Calculated properties

- low clinoenstatite MgSiO3: PBEsol average electron effective mass 0.42 m_e
- hexagonal GaIn2LuO6 in P-6m2: MACE-MPA-0 (machine-learned potential) wavenumber of the lowest-lying optical phonon at the Brillouin zone centre (negative if imaginary) 59.54 cm⁻¹